| formula | space group | system | observed | theory | remark | result |
|---|---|---|---|---|---|---|
| CdCrSn | P4/nmm | - | - | rVV10 | - | density of states within about 0.4 eV of the Fermi level 0.671 states/eV per atom; highest zone-centre vibration of the computed cell 219.2 cm⁻¹; largest spin moment on one atom 3.187 μB |
| CrMoNi8 | P4/m | - | - | DFT-PBEsol | - | density of states within about 0.4 eV of the Fermi level 1.224 states/eV per atom; shear modulus (Hill average) 109.4 GPa; Young's modulus (Hill average) 286.8 GPa; highest zone-centre vibration of the computed cell 282.8 cm⁻¹; energy of mixing from MoNi4 and CrNi4 in the I4/m structure 4.941 meV/atom; Poisson's ratio (Hill average) 0.310 |
| NbMo3Se8 | No. 187 | - | - | r2SCAN+D3(BJ) | - | density of states within about 0.4 eV of the Fermi level 0.221 states/eV per atom |
| B2 ScRu | No. 221 | - | Young's modulus = 155 GPa (B2) | DFT-PBEsol | - | density of states within about 0.4 eV of the Fermi level 0.912 states/eV per atom; shear modulus (Hill average) 58.08 GPa; Young's modulus (Hill average) 155.1 GPa; elastic constant C11 258.1 GPa; elastic constant C12 105.8 GPa; elastic constant C44 48.39 GPa |
| Al6N2P2SbAs | P1 | - | - | DFT (r2SCAN) | - | density of states within about 0.4 eV of the Fermi level 0.047 states/eV per atom |
| Lu2ZnIn | No. 123 | - | - | r2SCAN+rVV10+SOC | - | density of states within about 0.4 eV of the Fermi level 0.531 states/eV per atom |
| ordered CGe0.5Si4.5 | No. 156 | - | - | DFT (r2SCAN) | - | density of states within about 0.4 eV of the Fermi level 0.091 states/eV per atom |
| Ta3Ge2Sn | No. 156 | - | - | r2SCAN+SOC | - | density of states within about 0.4 eV of the Fermi level 0.610 states/eV per atom |
| ordered BaZrAs0.5P0.5 | No. 74 | - | - | hybrid DFT (HSE06) | - | density of states within about 0.4 eV of the Fermi level 0.583 states/eV per atom |
| Hf2NbC3 | C2/m | - | - | hybrid DFT (HSE06) | - | density of states within about 0.4 eV of the Fermi level 0.201 states/eV per atom |
| W2TiMoTe8 | P-6m2 | +0.75% uniaxial strain along [11-20] | - | rVV10 | - | density of states within about 0.4 eV of the Fermi level 0.307 states/eV per atom; energy relative to the unstrained cell 0.382 meV/atom; uniaxial stress, positive in tension 0.635 GPa |
| Zr3Ti3Ge2Si | P-62m | - | - | DFT (LDA) | - | density of states within about 0.4 eV of the Fermi level 0.770 states/eV per atom |
| SrIn2 | No. 74 | - | - | DFT (r2SCAN) | - | density of states within about 0.4 eV of the Fermi level 0.348 states/eV per atom; resistivity times mean free path, ρλ (mean over directions) 34.22 10⁻¹⁶ Ω m² |
| hexagonal Ni3In | - | - | - | hybrid DFT (HSE06) | - | density of states within about 0.4 eV of the Fermi level 0.366 states/eV per atom; spin polarisation near the Fermi level -23.28 %; largest spin moment on one atom 0.613 μB |
| LaGa | No. 11 | - | - | DFT-PBEsol | - | density of states within about 0.4 eV of the Fermi level 1.070 states/eV per atom |
| TiMo2Ga9 | No. 69 | - | - | hybrid DFT (HSE06) | - | density of states within about 0.4 eV of the Fermi level 0.289 states/eV per atom |
| HfZrTiMnAl3 | P3m1 | - | - | DFT-PBEsol | - | density of states within about 0.4 eV of the Fermi level 0.763 states/eV per atom; spin polarisation near the Fermi level 15.45 %; shear modulus (Hill average) 76.99 GPa; Young's modulus (Hill average) 186.3 GPa; highest zone-centre vibration of the computed cell 497.0 cm⁻¹; largest spin moment on one atom 1.782 μB |
| Pt3STe3Se2 | No. 146 | - | - | SCAN+rVV10 | - | density of states within about 0.4 eV of the Fermi level 0.286 states/eV per atom |
| FeIn2 | Fmmm | - | - | DFT (LDA) | not the ground state | density of states within about 0.4 eV of the Fermi level 0.720 states/eV per atom; largest spin moment on one atom 2.100 μB |
| Y2MnRe3Al4C2 | Fmmm | on the lattice of Y2MnFe3Al4C2 | - | AM05 | - | density of states within about 0.4 eV of the Fermi level 0.528 states/eV per atom; spin polarisation near the Fermi level -2.39 %; largest spin moment on one atom 0.930 μB |
| WTi3SSe7 | No. 156 | - | - | HSE06+D3(BJ) | - | density of states within about 0.4 eV of the Fermi level 0.184 states/eV per atom |
| HfZr2C | No. 15 | - | - | optB88-vdW | - | density of states within about 0.4 eV of the Fermi level 0.862 states/eV per atom |
| 1T-niobium(IV) sulfide | - | - | - | r2SCAN+D3(BJ) | - | density of states within about 0.4 eV of the Fermi level 0.517 states/eV per atom; highest zone-centre vibration of the computed cell 402.7 cm⁻¹ |
| ordered Mg0.5Zn0.5Zr2 | No. 123 | - | - | DFT-PBEsol | - | density of states within about 0.4 eV of the Fermi level 0.973 states/eV per atom |